First-principles data

SnO2 (Cc) was studied in PBE0@PBE, where its computed band gap equals 4.51 eV. In the lab, SnO2 (tetragonal) shows a band gap of 3.6 eV (bulk value).
2H-AlCuO$_2$ (P6$_3$/mmc) was studied in GLLB-SC, where its computed band gap equals 3.41 eV.
Within SCAN, rhombohedral Sc$_4$Y$_3$N$_7$ (R-3m) (R-3m order with 29% unlike pairs) is found to have a computed band gap of 0.38 eV.
Within HSE06@PBE, a 2D form of Si$_3$C$_5$ is found to have a computed band gap of 1.63 eV.